Calculated properties

When hexagonal intermetallic SrPd2In (P63/mmc, no. 194) is calculated with optB88-vdW, the calculated E_g is 0.0 eV. When a (110) film of Pb3S2I2 (approximately 12 Å thick, indexed in the unit cell of the ordered structure) is calculated with HSEsol, the calculated E_g is 2.3 eV.